[r2SCAN+rVV10] RhV₃Te₈ in C2/m, #12: magnetization M = 0.00 μB/atom
[DFT (r2SCAN)] TaMn3Rh4 in P4/mmm: magnetization M = 1.77 μB/atom
[r2SCAN+U] Mn₃O₂F₄ in C2/m, #12: magnetization M = 0.00 μB/atom
[DFT (r2SCAN)] Mg14NbBi in P-6m2: magnetization M = 0.00 μB/atom
[DFT (r2SCAN)] KAmMo₂O₈ in C2/c, #15: magnetization M = 0.00 μB/atom
[DFT (r2SCAN)] Co₂CrAl in P4/mmm, #123: magnetization M = 0.80 μB/atom [experiment: Co2CrAl (Fm-3m): saturation moment per atom 0.388 μB (at 4.2 or 5 K)]
[DFT (r2SCAN)] V₆PtAu in Pm-3, #200: magnetization M = 0.00 μB/atom
[DFT (r2SCAN)] CeAg3F8 in R-3m: magnetization M = 0.08 μB/atom
[DFT (r2SCAN)] Sc₅ZrAl₂ in Pbam, #55: magnetization M = 0.00 μB/atom
[DFT (r2SCAN)] LaAl₃AmO₇ in P2₁, #4: magnetization M = 0.58 μB/atom
[r2SCAN+rVV10] K₂Sc₂UTe₆ in C2/m, #12: magnetization M = 0.00 μB/atom
[DFT (r2SCAN)] TaMoFe in P4/nmm, #129: magnetization M = 0.00 μB/atom
[DFT (r2SCAN)] GdOsB₂ in Pnma, #62: magnetization M = 1.72 μB/atom
[r2SCAN+U] BaSrCu3AmO7 in Pmm2: magnetization M = 0.00 μB/atom
[r2SCAN+U] MgV3(SO4)6 in P1: magnetization M = 0.15 μB/atom
[DFT (r2SCAN)] VPd₅Pt₅ in P1, #1: magnetization M = 0.00 μB/atom
[DFT (r2SCAN)] Fe₂Ni in P-3m1, #164: magnetization M = 2.12 μB/atom
[r2SCAN+U] MnF₃ in P321, #150: magnetization M = 1.00 μB/atom
[DFT (r2SCAN)] Ra2CuO3 in Immm: magnetization M = 0.00 μB/atom
[DFT (r2SCAN)] Zr₂CoCu in P2₁/m, #11: magnetization M = 0.00 μB/atom
[r2SCAN+U] RbNaNpCl₅ in C2/c, #15: magnetization M = 0.50 μB/atom
[r2SCAN+U] BiCrO₃ in R-3c, #167: magnetization M = 0.00 μB/atom [experiment: BiCrO3 (C2/c): saturation moment per atom 0.01 μB (in a saturating field, approximate weak net moment of antiferromagnet, below 120 K)]
[DFT (r2SCAN)] Sc₃MgZn in Cmcm, #63: magnetization M = 0.24 μB/atom
[DFT (r2SCAN)] HfMnSi₂ in Pbam, #55: magnetization M = 0.00 μB/atom